Computed values

Within r2SCAN+rVV10, PdAs2S4 [Pca21] is found to have a magnetic moment of 0.00 μB per atom.